DFT results

[DFT (PBEsol)] Ru11Rh in Amm2, #38, neutral interstitial H, 36-atom cell, Ru-rich: E_form = 0.1 eV
[DFT-LDA] ε-FeSi-type NiSi(001) surface, 11.2 Å film: density of states within about 0.2 eV of the Fermi energy = 0.350 states/eV per atom
[DFT-LDA] In2AlSb3(11-20) surface in P3m1, #156, 9.1 Å film: valence band maximum below the vacuum level = 4.8 eV
[r2SCAN meta-GGA] TiMoS2Te2 in P-6m2, #187 (remark: doubtful: it includes the strain energy of another functional's geometry): formation energy = -0.7 eV per atom
[DFT (PBEsol)] GeSi5 in Imm2, #44: theoretical lowest direct band-gap energy E_dir = 1.029 eV
[r2SCAN meta-GGA] Hf2TiCN2(010) surface in Imm2, #44, 6.8 Å film: density of states within about 0.2 eV of the Fermi energy = 0.294 states/eV per atom
[DFT (PBE)] HgZn2SeTe2(11-20) surface in P3m1, #156, 4.3 Å film: valence band maximum below the vacuum level = 5.3 eV
[DFT (PBEsol)] ordered Cd0.5Hg0.5Te0.5Se0.5 in R3m, #160: lattice parameter a = 4.471 Å, unit-cell edge length c = 21.87 Å, calculated density = 6.838 g/cm3, average nearest-neighbor distance ⟨dNN⟩ = 2.686 Å, average distance from Te to its 4 nearest neighbors = 2.791 Å